First-principles data

According to one-shot HSE06 on r²SCAN+rVV10 orbitals and geometries, a polar o-phase (Pca21) HfO2 (011) film with 6 layers of metal ions and vacuum on both sides (polar c axis, OH⁻ groups added to the positive face and H⁺ ions to the negative face, 1 of each per 37 Å² surface cell) (remark: not checked against measurements) has a surface energy (mean of both faces, relative to the crystal and free H2O at 0 K) of 1.1 J/m2, an energy relative to the bulk monoclinic (P21/c) phase and free H2O at 0 K of 511.1 meV per cation, an energy of the crystal that it was cut from relative to the bulk monoclinic (P21/c) phase of 71.9 meV per cation and an energy change from the bare film (per pair of charges put on the faces, taking up H2O, negative if favorable) of -3.084 eV.
At the LDA on r²SCAN+rVV10 geometries level, a polar o-phase (Pca21) ZrO2 (101) film with 6 layers of metal ions and vacuum on both sides (polar c axis, 37 Å² surface cell with 3 H2O adsorbed per face and 1 H⁺ moved from the P+ face to the P− face) (remark: not checked against measurements) shows a surface energy (mean of both faces, relative to the crystal and free H2O at 0 K) of -0.4 J/m2, an energy relative to the bulk monoclinic (P21/c) phase and free H2O at 0 K of -132.7 meV per cation, an energy of the crystal that it was cut from relative to the bulk monoclinic (P21/c) phase of 40.1 meV per cation and an energy change from the bare film (per cell, taking up H2O, negative if favorable) of -10.965 eV.
At the r²SCAN+rVV10 level, a free-standing (110) film of 2 cation layers cut from tetragonal (P42/nmc) Hf0.5Zr0.5O2 (indexed on a 3.6 × 3.6 × 5.2 Å cell, Hf and Zr in alternate planes, with 2 H2O taken up on each face per 26 Å² cell) (remark: this method missed its lab check) shows a surface energy (mean of both faces, relative to the crystal and free H2O at 0 K) of -0.2 J/m2.